DFT results

With harmonic transition-state theory on rev-vdW-DF2, we obtain for the reaction PH3* → PH2* + H* on Si-terminated hexagonal MoSi2(10-11) (remark: this method missed its lab check on barriers; the surface itself rearranges) a log10 of the backward rate constant in s⁻¹ (300 °C, per site at unit coverages) of 1.6.
With PBEsol on r2SCAN geometries, we obtain for Ta substituting for Zr (Ta_Zr) in ZrSi2 (Cmcm) (remark: not checked against measurements) a solution energy (against bulk Ta and bulk Zr) of 1.28 eV.
Calculations on the reaction Zr* + 4 F* + 2 SiI4(g) → ZrF2I2(g) + 2 SiFI3(g) at the added Zr atom (originally bonded to 6 F) on β-ZrF4(100) slab with one ZrF4 unit added (1.54 nm² supercell) with HSE06-D3(BJ)//r2SCAN+rVV10 (remark: r2SCAN+rVV10 missed its lab check on which materials etch) yield an overall reaction energy per atom removed of 1.33 eV.
With rev-vdW-DF2, we obtain for MoO2(acac)2 adsorbed on Mo(321) precovered with 1.2 acac per nm² (1.67 nm² cell, acac: acetylacetonate) a shortest bond from adsorbate Mo to surface Mo of 2.64 Å, a shortest bond from adsorbate O to surface Mo of 1.97 Å, a shortest bond from adsorbate C to surface Mo of 2.19 Å, a shortest bond from adsorbate H to surface Mo of 1.99 Å, a longest C-C bond length within the adsorbate of 1.52 Å and a longest Mo-O bond length within the adsorbate of 2.20 Å.
With optB86b-vdW on r2SCAN geometries, we obtain for Y migration by the vacancy mechanism in Ru2Al3 (I4/mmm) (on Ru's site, paired with a vacancy of Ru) (remark: not checked against measurements) a solute-vacancy binding energy (positive if they attract) of 0.99 eV.
With rev-vdW-DF2 on r2SCAN+rVV10 geometries, we obtain for a lone Na atom on free-standing graphene with a single C vacancy, strained by +4% biaxially (remark: the same calculation in r2SCAN+rVV10 missed its lab check) a binding energy (at its deepest site, against the free atom, positive if bound) of 2.25 eV, an energy relative to the free atom (at the transition state for passing through) of 1.86 eV, an energy relative to an adatom on the pristine sheet (at its deepest site) of -1.16 eV and an energy relative to an adatom on the pristine sheet (at the transition state for passing through) of 2.95 eV.
With ωB97M-V/SMD//B3LYP-D4, we obtain for the first intermediate in the aqueous cleavage of the Ge-O bond of Ge(OH)3-OSiH3 (a cluster model of SiGe's oxide) by oxalic acid (3 further explicit waters, etchant at 1 mol/L, associative path; at this point: adduct) a Ge-O Wiberg bond order (bond to the leaving group) of 0.65, an intrinsic atomic orbital charge on the central Ge of 1.75 e and an intrinsic atomic orbital charge on the leaving O of -1.00 e.
With LAK on r2SCAN geometries, we obtain for an O atom (bonded to 2 Ga and 1 Zn; 3.91 Å from the defect) at interstitial H (charge -1; as H on metal; nearest metals Zn at 1.6 Å, Zn at 1.7 Å, Zn at 2.8 Å, Zn at 2.8 Å and Ga at 3.0 Å) in non-crystalline In–Ga–Zn oxide with [In]:[Ga]:[Zn] = 2:1:3 (remark: such values missed their lab check; a learned potential made the glass; usually not the lowest form at this charge; the sign means little, as η is near 1) a quadrupole coupling C_Q of ¹⁷O of -4.27 MHz.
With r2SCAN on r2SCAN+rVV10 geometries, we obtain for the adsorbed product of the step N-TiCl3* + H → N-TiCl2* + HCl (earlier: TiCl4 binds at N-H and loses Cl as HCl) on NH-terminated TiN(111) (1 ML of NH on the sites of the next N layer) (coverage = 1.08/nm2) (remark: an idealized termination; the product may have lower forms) a work function with the adsorbate of 4.65 eV.
Calculations on a gain peak (mostly the O-H stretch of hydrogen-bonded OH bonded to Si; the higher in wavenumber of 2 such) in the infrared difference spectrum (after less before, reacting groups only, field normal to the surface, 20 cm-1 line width) of the step O-HfCl3* + HCOOH → O-HfCl2(O2CH)* + HCl (earlier: HfCl4 binds at O-H and loses Cl as HCl) on low-cristobalite SiO2(101) (single-silanol coverage: 4.9 nm⁻²) (1.6 nm² surface cell) with r2SCAN+rVV10 (remark: such values missed their lab check in r2SCAN+rVV10; the product may have lower forms) yield a harmonic wavenumber of 3693 cm-1.
Calculations on a bilayer of ZrSSe (Se-Zr-S from the bottom) on ZrSSe (S-Zr-Se from the bottom) in AbC BcA stacking (stacking notation starts at the bottom, capitals mark anions) with rev-vdW-DF2 (remark: not checked against measurements) yield a valence band maximum relative to the vacuum above of -5.941 eV and a conduction band minimum relative to the vacuum above of -5.406 eV.
Calculations on the reaction Zn-O + H2O → Zn-OH + H-O of one molecule with one Zn-O bond in glassy ZnSnO3 (one reaction site chosen for a low transition state: 2 Å bond, attacked Zn 4-fold coordinated by O, leaving O linked to 2 Zn and 1 Sn, making angles of 97° and 125° with the bond) with rev-vdW-DF2 on r2SCAN+rVV10 geometries (remark: barely checked against measurements; a learned potential made the glass; other bonds change too; probably about 0.2 eV too low, to judge by coupled cluster on molecules; the search is unsure in glasses with a metal; includes a lasting rearrangement of the glass) yield a transition-state energy (relative to the free gas and the empty glass) of 0.46 eV.
Calculations on the etch step (*Ge)(*Si)GeF2 + HF(g) + H2O(g) → (*Ge)GeF3 + *SiH + H2O(g) (HF breaking the Ge-Si back bond, with H2O as the proton's relay; once the site has reacted with 1 HF) on H-terminated Si0.5Ge0.5(100)-(2×1) with one H per dimer atom (reactive Ge, pre-reaction bond lengths F 1.75, F 1.77, Si 2.39, Ge 2.43 Å, 2.39 Å bond broken, 1.22 nm² supercell) with transition-state theory on HSE06-D3(BJ)//r2SCAN+rVV10 with a ωB97M-V cluster correction (remark: r2SCAN+rVV10 missed its lab check on barriers; a lower path may exist; one random arrangement of the alloy) yield a log10 of the rate constant of crossing the barrier in s⁻¹ (from the adsorbed state, 25 °C) of -24.3, a log10 of the rate constant of crossing the barrier in s⁻¹ (from the adsorbed state, 250 °C) of -9.1 and a log10 of the rate constant of crossing the barrier in s⁻¹ (from the adsorbed state, 600 °C) of -1.0.
With optB86b-vdW, we obtain for the bilayer of one H-WTe2 layer on one polar α-In2Se3-type Ga2S3 layer (1×1 on 1×1 cells, the polar layer strained to fit, the polar layer's dipole away from H-WTe2, which lies on its sixfold side) (remark: not checked against measurements; rough, as the gap is nearly or fully closed) an electrostatic potential step (vacuum above minus below) of -1.196 V.
With DFT-r2SCAN, we obtain for an O atom (bonded to 2 Ga and 1 Zn; 3.01 Å from the defect) at an O vacancy holding one H (charge -1; as H on metal; the missing O was bonded to 3 Ga; nearest metals Ga at 1.5 Å, Ga at 1.5 Å, Ga at 1.8 Å, Ga at 3.3 Å and Ga at 3.5 Å) in a-Ga-Zn-O (cation ratio Ga:Zn = 5:1) (remark: such values missed their lab check; a learned potential made the glass; metals trap two of the electrons) a quadrupole coupling C_Q of ¹⁷O of 5.59 MHz and a field-gradient asymmetry η of 0.43.
Calculations on Bi substituting for C (Bi_C) in TiC (Fm-3m) with optB86b-vdW on r2SCAN geometries (remark: not checked against measurements) yield a solution energy (against bulk Bi and diamond) of 8.01 eV.
Calculations on a shorted capacitor of polar (Pca21) ZrO2 (001) between Mo(110) electrodes (10 cation planes thick, bcc Mo strained to fit the film, abrupt single-domain model, polarization counted from cubic fluorite, planes counted from the interface that the polarization points away from) with r2SCAN+rVV10 (remark: not checked against measurements) yield a density of states at the Fermi level in cation plane 7 of 4.2e-05 per eV per cation, a density of states at the Fermi level in cation plane 8 of 0.00063 per eV per cation, a density of states at the Fermi level in cation plane 9 of 0.0077 per eV per cation and a density of states at the Fermi level in cation plane 10 of 0.15 per eV per cation.
Calculations on the band of the symmetric Ru-O stretch of O bonded to three Ru and Ti (the higher in wavenumber of 2 such; one mode per cell) at the reacting site after the step TiCl4 → TiCl3* + Cl* on (2×2)-O/Ru(0001), 0.25 ML in hcp hollow sites (1.0 nm² surface cell) with r2SCAN+rVV10 (remark: the product may have lower forms) yield a mean length of the stretching bonds of 2.181 Å and a Cartesian force constant between the bond's two atoms (along the bond) of 2.5 eV/Å².
Calculations on Te substituting for O (Te_O) in monoclinic ZrO2 (charge -1, spin 1/2, on the O site with 3 Zr at a mean 2.09 Å, about C1 symmetry, nucleus: Zr with 6 O at 2.11 to 2.26 Å and 1 Te at 2.60 Å, with the most spin) with DD-PBE0 on HSE06 geometries (remark: not checked against measurements) yield a quadrupole coupling eQVzz/h of ⁹¹Zr of -43.6 MHz.
Calculations on oxygen interstitial close to the amorphous SiO2/amorphous InGaZnO4 interface (1.8 Å into the amorphous InGaZnO4 from interface 1, bonded to 1 In + 1 Si + 1 Zn at charge +2, bonded to 1 In + 1 Si + 1 Zn at charge -2) with DFT-HSE06 (remark: one site in one model; the defect moves or rebonds away from this site; not converged with the cell's size; its depth differs with its charge; this method missed its lab check) yield an effective correlation energy U (charge +1) of 0.68 eV.
With optB86b-vdW on r2SCAN geometries, we obtain for migration of the vanadium interstitial in TaB2 (P6/mmm) (remark: not checked against measurements) a migration barrier (within the (001) plane) of 2.05 eV, a migration barrier (in all three dimensions) of 2.39 eV, a solution energy at the highest saddle (against bulk V) of 9.55 eV, an energy of the true interstitial above the lowest form, where it takes a host atom's site of 1.57 eV and a migration barrier as a true interstitial, never resting on a host atom's site of 0.48 eV.
Calculations on a PKA on the P sublattice of InP (F-43m) (PKA bonded to 4 In, 144-atom supercell, 0 K, recoil along [0.75 0.4 1], 54° from the direction to a bonded neighbor, impact parameter 1.4 Å relative to the P atom 3.9 Å ahead) with r2SCAN molecular dynamics (remark: not checked against measurements) yield an energy stored in the relaxed damage (after a recoil of 10.9 eV) of 3.16 eV, an energy stored in the relaxed damage (after a recoil of 11.9 eV) of 3.78 eV and an energy stored in the relaxed damage (after a recoil of 14.3 eV) of 5.96 eV.
Calculations on the Be-F pair (Be_Ga–F_i) in wurtzite GaN (P6_3mc) (lowest-energy configuration for each charge state) with DFT-HSE06 (remark: the pair may not be bound; not checked against measurements) yield a lowest principal value of the elastic dipole (positive if it expands the crystal) (charge -2, Fermi level at the valence band top) of -0.2 eV, a middle principal value of the elastic dipole (positive if it expands the crystal) (charge -2, Fermi level at the valence band top) of 1.9 eV and a highest principal value of the elastic dipole (positive if it expands the crystal) (charge -2, Fermi level at the valence band top) of 19.6 eV.
With DFT-r2SCAN, we obtain for an O atom (bonded to 3 Ga; 2.43 Å from the defect) at interstitial H (charge +1; as a hydroxyl; nearest metals Ga at 2.5 Å, In at 2.7 Å, In at 3.0 Å, Zn at 3.0 Å and Ga at 3.1 Å) in non-crystalline In–Ga–Zn oxide with [In]:[Ga]:[Zn] = 1:2:1 (remark: such values missed their lab check; a learned potential made the glass) a quadrupole coupling C_Q of ¹⁷O of 3.99 MHz and a field-gradient asymmetry η of 0.39.